* YSc2InN4 (yttrium scandium indium nitride) (Pmm2), biaxial ε∥ = +2%, (010) plane: SCAN0 computed minimum direct energy gap 2.736 eV
* bridgmanite (MgSiO3) (Pnma): r2SCAN0+SOC computed minimum direct energy gap 9.825 eV [expt.: MgSiO3 (enstatite, Pbca): band gap = 8.8 eV (300 K, normal-incidence specular reflectance)]